1. bare W(110), methoxo(methyl)bis(methylcyclopentadienyl)hafnium adsorbed, 1.13 nm² cell: r2SCAN+rVV10 (remark: crowded by its periodic images; the adsorbed molecule has a nearly broken bond) change in the cell's dipole moment on adsorption (positive if its positive end points outward) 0.98 e Å, change in work function on adsorption -1.57 eV, zero-point correction to the adsorption energy -0.14 eV, harmonic entropy of adsorption (250 °C, 1 bar) -262 J/(mol K)